## (V_As + 2H) defect near the Al₂O₃/In₀.₅Ga₀.₅As(001) interface with cation termination of the In₀.₅Ga₀.₅As, 2.0 Å from interface 1 into the In₀.₅Ga₀.₅As, whose upper (001) face is cation-terminated and abuts Al₂O₃
HSE06 results
remark: one site in one model; includes a wider rearrangement of the stack; the passivant doesn't stay bonded at the defect; its depth differs with its charge; not checked against measurements
binding energy (positive if bound) relative to 2 separate atoms of interstitial H 7.3 Å into the In0.5Ga0.5As (Fermi level at the VBM of In0.5Ga0.5As): 1.54 eV